formula, system, functional, remark, result
gas-phase dissociation Mn(allyl)2 → Mn(allyl) + allyl, -, r2SCAN-D4//ωB97X-D3(BJ), not checked against measurements; a ground state's spin is unsure, bond dissociation energy at 0 K 2.25 eV
"fluorine incorporated in place of oxygen in an amorphous oxide of In, Ga and Zn in the atomic ratio 3:2:1", "charge +1, as a fluoride ion, with F bonded to Ga at 1.93 Å, Zn at 2.11 Å, In at 2.33 Å", DFT (r2SCAN), a learned potential made the glass, harmonic frequency of the defect's highest localized mode with the host clamped 414 cm^-1; atoms-in-molecules (AIM) charge on that fluorine atom -0.80 e
α-cristobalite SiO2(101) slab terminated by 4.9 single Si–OH groups per nm² of surface, "etch step (*O)3SiBr + H2O(g) → (*O)3Si(OH) + HBr(g) (H2O replacing Br), 1.63 nm² cell", transition-state theory on HSE06-D3(BJ)//r2SCAN+rVV10, r2SCAN+rVV10 missed its lab check on barriers; a higher saddle may lie on the way, log10(r/s⁻¹) for barrier crossing per vacant site from the gas at 1 Torr and 25 °C -7.5; log10(r/s⁻¹) for barrier crossing per vacant site from the gas at 1 Torr and 250 °C -3.8; log10(r/s⁻¹) for barrier crossing per vacant site from the gas at 1 Torr and 600 °C -1.7; log10 of the rate constant in s⁻¹ for passage from the adsorbed state through the TS at 25 °C -6.3; log10 of the rate constant in s⁻¹ for passage from the adsorbed state through the TS at 250 °C 1.2; log10 of the rate constant in s⁻¹ for passage from the adsorbed state through the TS at 600 °C 5.1
clean Co(0001) surface, "C atom (in C7H10Pt; bonded to H and 2 C, and to 2 Co of the surface) of reacted Pt(MeCp)Me3 (split into C7H10Pt (on Co) and 2 × CH3 (on Co)), coverage 1.19 per nm²", RPBE ΔSCF on r2SCAN+rVV10 geometries, not checked against measurements; other products may be lower, "core-level C 1s binding-energy shift (relative to C bonded to H, 2 C and Pt in gaseous Pt(MeCp)Me3, 1.41, 1.43 and 2.33 Å from its heavy neighbours, after adding the adsorbate-free surface's work function) -1.14 eV"
amorphous HfO2 with 6.7 OH per nm², "reaction [C6H6N]* + HfCp2Me2 → Me* + [C6H6N]Hf(C5H5)2Me (HfCp2Me2 = bis(cyclopentadienyl)dimethylhafnium) at a full inhibitor layer of aniline (bound by aniline + OH* → C6H6N* + H2O; 4.2 per nm²), 1.19 nm² cell", optB88-vdW//r2SCAN+rVV10, not checked against measurements; one patch of a glass that a learned potential made, "saddle-point energy relative to the isolated reactants 1.49 eV; barrier height measured from the adsorbed state 2.34 eV; reaction energy to the adsorbed products, relative to the separated reactants -0.72 eV; ΔE_rxn (separated reactants → separated products) 0.51 eV"
"fluorinated α-Al2O3(0001), with 10.2 F per nm²", "reaction Al* + 3 F* + 3 SiH4(g) → Al vacancy + AlH3(g) + 3 SiH3F(g) at a top Al atom (originally bonded to 3 F and 3 O), in a rebuilt form of the surface, 1.37 nm² cell", r2SCAN+rVV10, "this method missed its lab check on which materials etch; the starting site has a lower form; the surface has many rebuilt forms, and lower ones may exist", overall reaction energy per atom removed 6.60 eV
monoclinic (P21/c) HfO2 with Mg on 3.12% of the cation sites and compensating vacancies on 1.56% of the O sites, "clamped to the polar phase's (111) plane at 0% biaxial strain, in its own lowest orientation, one quasi-random Hf31MgO63 cell", DFT (LDA), not checked against measurements; the monoclinic phase is strongly distorted, shortest lattice parameter of the pseudocubic cell 5.007 angstrom; second-longest pseudocubic lattice parameter 5.117 angstrom; longest pseudocubic lattice parameter 5.323 angstrom
"H-terminated Si(100)-(2×1), one H per surface dimer atom", "MoOF4 adsorbed, 1.18 nm² cell", transition-state theory on optB88-vdW//r2SCAN+rVV10, not checked against measurements; an electron probably moves on adsorption, Arrhenius E_des for intact molecular desorption at 250 °C 0.45 eV; base-10 logarithm of the rate constant for desorption of the intact molecule in s⁻¹ at 150 °C 10.9; base-10 logarithm of the rate constant for desorption of the intact molecule in s⁻¹ at 250 °C 11.9; base-10 logarithm of the rate constant for desorption of the intact molecule in s⁻¹ at 350 °C 12.6; base-10 logarithm of the rate constant for desorption of the intact molecule in s⁻¹ at 450 °C 13.1
AlH2(acac)(ads) on Ni(111), acac: acetylacetonate, r2SCAN+rVV10//rev-vdW-DF2, "the same calculation in rev-vdW-DF2 missed its lab check; a bond is so stretched that an adsorbate may be little more than its pieces; a pose with a barely broken bond is lower; some starts fell apart, so it may be short-lived", "adsorption energy (negative values indicate binding) -2.49 eV; formation energy ΔEf with respect to solid aluminum and gaseous CH4, H2O and H2 2.44 eV"
S solute at the (11-23)[1-100] symmetrical tilt grain boundary in hcp Ru, "most stable interstitial site, one solute atom per 0.83 nm²", DFT (r2SCAN), this method missed its lab check, E_seg relative to a substitutional site in bulk Ru (negative if bound) -2.09 eV
N on O's site in amorphous In-Ga oxide (In:Ga = 3:1), "at an O site originally bonded to Ga at 1.89 Å, Ga at 1.98 Å, In at 2.15 Å, In at 2.45 Å", HISS, "a learned potential made the glass; not checked against measurements, and a related check on crystals missed; a single hole may be bound too weakly; one site in one model", (+/0) CTL below the CBM 0.39 eV; (0/-) CTL below the CBM 1.05 eV; (+/0) CTL above the VBM 2.83 eV; (0/-) CTL above the VBM 2.18 eV
the reaction SiH2* → SiH* + H* on Ir(111), -, rev-vdW-DF2, not checked against measurements, "reaction energy relative to isolated adsorbed species, without coadsorbate interactions -0.92 eV"
Zn-Mo co-doped wurtzite GaN with 6.25% Zn and 2.08% Mo on the cation sites, "stress-free, one quasi-random Ga44Zn3MoN48 cell, uniform polarization reversal through the layered hexagonal structure", DFT (LDA), the same calculation in r2SCAN+rVV10 missed its lab check; real films switch at far lower fields, forward intrinsic coercive field (maximum-slope estimate from the switching path) 35.3 MV/cm; backward intrinsic coercive field (maximum-slope estimate from the switching path) 36.3 MV/cm
reaction NHF(g) + e⁻ → NF⁻(g) + H(g), -, ωB97M-V//ωB97X-D3(BJ), not checked against measurements, thermodynamic energy threshold E_thr at 0 K 2.93 eV
amorphous phase of InGaZnO4 (270 K/ps quench), "In atom (bonded to 5 O at 2.02 to 2.23 Å), defect-free, quenched sample 6", r2SCAN with semicore states, "such values missed their lab check, which had only other elements; a learned potential made the glass", ¹¹⁵In quadrupolar coupling constant C_Q -311 MHz
bare W(110), "C atom (in C2H5; bonded to 3 H and C, and to W of the surface) of reacted EtI (split into C2H5 (on W) and I (on W)), coverage 0.88 per nm²", RPBE ΔSCF on r2SCAN+rVV10 geometries, "its lab check passed, but had no case like this; other products may be lower", "C 1s binding energy (referenced to the Fermi level, calibrated to one measured line) 285.21 eV"
"fluorine incorporated in place of oxygen in an amorphous oxide of In, Ga and Zn in the atomic ratio 3:1:1", "at an O site originally bonded to In at 2.12 Å, In at 2.24 Å, In at 2.34 Å, In at 2.37 Å", DFT (r2SCAN), a learned potential made the glass; not checked against measurements; one site in one model; a lower form of another sort isn't counted, "reaction energy for filling the oxygen vacancy with ½F2 (charge state 0 → +1, Fermi level at the CBM, negative if favorable) -5.02 eV; reaction energy for filling the oxygen vacancy with ½F2 (charge state +2 → +1, Fermi level at the CBM, negative if favorable) -3.77 eV"
gas-phase dissociative electron attachment e⁻ + nOctSH → CH2CH2CH2CH2CH2CH2SH + C2H5⁻, parent molecule: 1-octanethiol, r2SCAN-D4//ωB97X-D3(BJ), not checked against measurements, thermodynamic energy threshold E_thr at 0 K 3.76 eV
one additional H atom incorporated in an amorphous Ta4N5 matrix, "mean over cells, without zero-point energy", PBEsol on rescaled r2SCAN geometries, not checked against measurements; a learned potential made the glass, "solution energy Es per dissolved atom at the energetically preferred site, from H2 gas -0.52 eV"
Dy-doped polar orthorhombic ZrO2 (Pca2₁) with Dy on 6.25% of cation sites and charge-compensating vacancies on 1.56% of O sites, "stress-free, one quasi-random Zr30Dy2O63 cell", DFT (r2SCAN), not checked against measurements; 4f levels left out, computed Eg (counting any defect levels) 3.79 eV
Cl diffusion into the Al-terminated θ-CuAl2(001) surface, "1.4 Cl atoms/nm², from its most stable site up to 2.15 Å deep to that 2.15 to 4.3 Å deep", BEEF-vdW + harmonic transition-state theory on rescaled rev-vdW-DF2 geometries and vibrations, not checked against measurements, decadic logarithm of the 200 °C rate coefficient in s⁻¹ 5.7; decadic logarithm of the 300 °C rate coefficient in s⁻¹ 6.9; decadic logarithm of the 400 °C rate coefficient in s⁻¹ 7.8
the reaction CCHCCHC* → CCHC* + CHC* on Si-terminated TiSi(210) (axes b < c < a), -, harmonic transition-state theory on r2SCAN+rVV10//rev-vdW-DF2, "the same calculation in rev-vdW-DF2 missed its lab check on barriers; the barrier may be too low, as DFT didn't follow the whole path", "log10 k_fwd (s⁻¹) at 200 °C -0.3; log10 k_fwd (s⁻¹) at 300 °C 2.1; log10 k_fwd (s⁻¹) at 400 °C 3.8; log10(k_rev/s⁻¹) at 300 °C, per site at unit coverages 4.7"
freestanding (100)-oriented rutile TiO2 (P42/mnm) film 6 cation layers thick, bare, r2SCAN on r2SCAN+rVV10 geometries, not checked against measurements, surface energy (mean of both faces) 0.92 J m⁻²; absolute difference in E_vac between the top and bottom surfaces 0.00 eV
interstitial chlorine in amorphous indium gallium zinc oxide (In:Ga:Zn = 4:1:1), "at a site where it rests at charge -1 as a chloride ion, with Cl bonded to In at 2.61 Å, In at 2.65 Å, In at 2.91 Å, In at 2.92 Å, Fermi level at the conduction band minimum, against ½Cl2", HISS, a learned potential made the glass; not checked against measurements; one site in one model; includes a lasting rearrangement of the glass, energy of formation for charge state -1 -0.71 eV